Computed values

In3GaAl2As6 [Pm] was studied in PBEsol, where its formation energy per atom equals -0.28 eV/atom.
Within PBE, a neutral silicon vacancy (VSi) (site 2 of 3) in ordered Ge1.5Si1.5N4 [Pm] (42-site supercell) is found to have a calculated widest band gap in the vicinity of the Fermi level of 2.245 eV.
LaScTa2O8 [C2] was studied in LDA, where its calculated band gap equals 3.64 eV.
Within r2SCAN, the (100) surface of Li2MgZrO4 [I-4m2] (6.3 Å film) is found to have an ionization energy of 5.32 eV.
Ti substituting for Bi in Li2NbBiO6 [R-3] (1 in 4) was studied in MACE-MPA-0 (machine-learned potential), where its ΔE_sub equals -6.12 eV.
Measurements on CdTe (cubic, F-43m) find an electron affinity of 4.28 eV. wurtzite cadmium telluride (11-20) [P63mc] (film thickness 4.6 Å) was studied in PBEsol+D3, where its electron affinity χ equals 2.94 eV.
Rb2SBr3I3 [R3m] was studied in PET-MAD-S 1.6 (machine-learned potential), where its volume equals 36.2 Å³/atom.
low-temperature lithium arsenate was studied in PBE, where its calculated widest band gap in the vicinity of the Fermi level equals 4.591 eV and its calculated occupied-unoccupied gap equals 4.591 eV.
Within LDA, ordered Hf0.4Zr0.2Ti0.4N (010) [Imm2] (film thickness 8.8 Å) (remark: doubtful: it includes the strain energy of another functional's geometry) is found to have a surface energy of 1.88 J m⁻².
LaNiSnH2 (11-20) [P63/mmc] (film thickness 8.9 Å) was studied in PBE, where its surface energy equals 1.08 J m⁻².
Experiment gives MnBi (P63/mmc) a saturation moment per atom of 1.98 μB (low-temperature phase). Within WC, manganese bismuth (MnBi) [P63/mmc] is found to have a magnetic moment per atom of 1.75 μB per atom.
Within PBEsol, a gallium-for-cadmium substitution (GaCd) in Cd2Al5 [I4/mmm] (substituted fraction x = 1/10) is found to have a ΔE_sub of -0.20 eV.
MnFePtCo [P4mm] was studied in PBE, where its lattice parameter a equals 2.915 Å, its cell length c equals 6.253 Å, its ρ equals 11.40 g/cc, its mean NN distance equals 2.534 Å and its minimum atomic pair distance r_min equals 2.462 Å.
Within PBE+D3(BJ), Ga2AlAsSb2 (100) [Imm2] (film thickness 8.6 Å) (remark: doubtful: it includes the strain energy of another functional's geometry) is found to have a surface energy of 0.73 J m⁻².
rock salt zirconium nitride (110) [Fm-3m] (film thickness 6.5 Å) was studied in PET-OMat-S (machine-learned potential), where its surface energy equals 2.31 J m⁻².
Within EAM (force field), MoAu [R-3m] is found to have a volume of 16.6 Å³/atom.